DFT results

Ga2IBr (space group P-1) / r2SCAN+D4 / enthalpy of formation: -0.51 eV/atom
tetragonal InCuNi4Ge (space group P4/mmm) / r2SCAN / enthalpy of formation: -0.10 eV/atom
tetragonal Ga13Cu9S24 (space group P-4) / HSE06+D3 / enthalpy of formation: -0.74 eV/atom
DyPt2Be3 (space group P6/mmm) / r2SCAN / enthalpy of formation: -0.78 eV/atom